When TaLaBa2O6 [R-3] (-3% biaxial strain in (0001), no Poisson relaxation) is calculated with r2SCAN+D3(BJ)-ATM, the static dielectric constant κ is 38.4. Experiment gives unstrained TaLaBa2O6 (phase not stated) a static permittivity of 37.1 (ceramic, microwave frequency).
We ran r²SCAN on CaSrBaS3 [C2/m] and found that its static dielectric constant κ is 12.1.
When BaSi6N8O [Imm2] (at 3 GPa) is calculated with r²SCAN, the static dielectric constant κ is 11.4.
When Tl3Na2Br5 [C2/m] is calculated with GGA-PBEsol, the static dielectric constant κ is 13.3.